With DFT (r2SCAN), we obtain for a Ta-on-In substitution (TaIn) (6-fold site) in trigonal Pt2In3 (space group P-3m1) (substituted fraction x = 1/18) a substitution energy of 1.09 eV.
Calculations on Ge substituting for Al in AlTaC2 (space group P3m1) (1 in 9) with OFR2 (remark: doubtful: it includes the strain energy of another functional's geometry) yield a substitution energy of 2.01 eV.
Calculations on a Pt-on-Al substitution (PtAl) (site 2 of 2) in D022 TaAl3 (space group I4/mmm) (substituted fraction x = 1/27) with DFT-PBEsol (remark: doubtful) yield a substitution energy of -0.95 eV.
With r²SCAN+rVV10, we obtain for a Ga-on-Au substitution (GaAu) in cubic Ni3AuO (space group Pm-3m) (substituted fraction x = 1/7) a substitution energy of -0.92 eV.
With DFT (r2SCAN), we obtain for Zn substituting for Ge (next to 1 Ge, 2 Ir and 1 Rh) in Ca2IrRhGe4 (space group Amm2) (1 in 16) a substitution energy of 0.11 eV.
With DFT (r2SCAN), we obtain for a Ge-on-Si substitution (GeSi) (9-fold site) in hexagonal BaRh6Si4 (space group P-6m2) (substituted fraction x = 1/12) a substitution energy of 0.99 eV.
Calculations on Sb substituting for Ni (site 2 of 2) in CaNi4O8 (space group R-3m) (1 in 8) with BEEF-vdW yield a substitution energy of -1.90 eV.
With BEEF-vdW, we obtain for Sc substituting for Ta in Ta3Ni (space group Pm-3n) (1 in 24) a substitution energy of 0.10 eV.
Calculations on a Ge-on-Al substitution (GeAl) in triclinic In2AlSb3 (space group P1) (substituted fraction x = 1/6) with DFT-PBEsol yield a substitution energy of 0.21 eV.
With PET-OMAD-S (machine-learned potential), we obtain for a S-on-Te substitution (STe) (next to 6 Sn) in rhombohedral PbSnSeTe (space group R-3m) (substituted fraction x = 1/8) a substitution energy of -0.12 eV.
With PET-OMAD-S (machine-learned potential), we obtain for Bi substituting for Hf (4-fold site) in Hf3Ge2 (space group P4/mbm) (1 in 18) a substitution energy of 2.44 eV.
With DFT (LDA), we obtain for N substituting for O in Ca4OCl6 (space group P63mc) (1 in 4) (remark: doubtful: it includes the strain energy of another functional's geometry) a substitution energy of 5.94 eV.
With r²SCAN+rVV10, we obtain for a Ru-on-Fe substitution (RuFe) in cubic Co2FeAl (space group Fm-3m) (substituted fraction x = 1/8) a substitution energy of 0.64 eV.
With DFT (LDA), we obtain for a Re-on-Si substitution (ReSi) (site 1 of 2) in monoclinic SiO2 (space group C2/c) (substituted fraction x = 1/18) (remark: doubtful: it includes the strain energy of another functional's geometry) a substitution energy of 8.35 eV.
With AM05, we obtain for Pb substituting for In (site 3 of 4) in In4Al3As2Sb5 (space group Cm) (1 in 12) (remark: doubtful: it includes the strain energy of another functional's geometry) a substitution energy of 0.96 eV.
With r²SCAN+rVV10, we obtain for a Cd-on-Al substitution (CdAl) in tetragonal Pt2CuAl (space group P4/mmm) (substituted fraction x = 1/8) a substitution energy of 1.81 eV.
Calculations on an Al-on-Pt substitution (AlPt) in cubic Ta3Pt (space group Pm-3n) (substituted fraction x = 1/8) with PET-OMat-S (machine-learned potential) yield a substitution energy of 0.99 eV.
Calculations on a Zn-on-Al substitution (ZnAl) (next to 1 Ni and 7 Ru) in rhombohedral Ru6NiAl7 (space group R-3) (substituted fraction x = 1/14) with DFT (r2SCAN) yield a substitution energy of 1.71 eV.
Calculations on Cd substituting for Ag in 2H-AgNiO2 (space group P63/mmc) (1 in 8) with hybrid DFT (HSE06) (remark: doubtful: it includes the strain energy of another functional's geometry) yield a substitution energy of -1.20 eV.
With MACE-MPA-0+D3(BJ) (machine-learned potential), we obtain for Ag substituting for Ti in BaTiO3 (space group Amm2) (1 in 8) a substitution energy of 10.69 eV.
With DFT (r2SCAN), we obtain for Pt substituting for Ni in Ca2NiWO6 (space group P21/c) (1 in 4) a substitution energy of 3.68 eV.
With MACE-MPA-0 (machine-learned potential), we obtain for Nb substituting for Ti (site 4 of 4) in Ti8CN4 (space group P-4m2) (1 in 16) a substitution energy of 0.57 eV.
With DFT-PBEsol, we obtain for a vanadium-on-Ta substitution (site 2 of 2) in monoclinic Ta2WMoN4 (space group P2/m) (substituted fraction x = 1/8) a substitution energy of -0.06 eV.
With PBEsol+D3, we obtain for a Cl-on-F substitution (ClF) in tetragonal LiBiF4 (space group I4_1/a) (substituted fraction x = 1/16) (remark: doubtful: it includes the strain energy of another functional's geometry) a substitution energy of 2.27 eV.